We ran r²SCAN+rVV10 on As1 P3 Sn2 Zn2 in C2, #5 and found that its calculated density is 4.84 g/cc, its decomposition energy ΔEd (compound minus competing phases) is 2 meV/atom and its crystal binding energy relative to isolated atoms is 3.25 eV per atom.
We ran r2SCAN meta-GGA on N1 Ni2 in P4/mmm, #123 and found that its calculated density is 7.79 g/cc, its decomposition energy ΔEd (compound minus competing phases) is 95 meV/atom, its crystal binding energy relative to isolated atoms is 4.61 eV per atom and its density of states at the Fermi level is 0.66 per eV per atom.
We ran r²SCAN+rVV10 on Al2 Pd3 Y1 in Imma, #74 and found that its calculated density is 7.42 g/cc, its decomposition energy ΔEd (compound minus competing phases) is 44 meV/atom, its crystal binding energy relative to isolated atoms is 5.10 eV per atom and its density of states at the Fermi level is 0.50 per eV per atom.
When rock-salt PaN is calculated with r2SCAN meta-GGA, the calculated density is 13.46 g/cc, the decomposition energy ΔEd (compound minus competing phases) is -160 meV/atom, the crystal binding energy relative to isolated atoms is 7.32 eV per atom and the density of states at the Fermi level is 0.55 per eV per atom.
We ran DFT (PBEsol) on In3 Se4 in R-3m, #166 and found that its calculated density is 6.29 g/cc, its decomposition energy ΔEd (compound minus competing phases) is -8 meV/atom and its density of states at the Fermi level is 0.15 per eV per atom.
We ran r²SCAN+rVV10 on O3 Sn2 in P2_1/c, #14 and found that its calculated density is 6.35 g/cc, its decomposition energy ΔEd (compound minus competing phases) is 15 meV/atom and its crystal binding energy relative to isolated atoms is 4.79 eV per atom.
We ran r2SCAN meta-GGA on Cs2 O4 Ru1 in Pnma, #62 and found that its calculated density is 4.51 g/cc, its decomposition energy ΔEd (compound minus competing phases) is -60 meV/atom and its crystal binding energy relative to isolated atoms is 4.22 eV per atom.
When Al1 C1 Ta3 in Cmcm, #63 is calculated with r2SCAN meta-GGA, the calculated density is 13.08 g/cc, the crystal binding energy relative to isolated atoms is 7.53 eV per atom and the density of states at the Fermi level is 0.344 per eV per atom.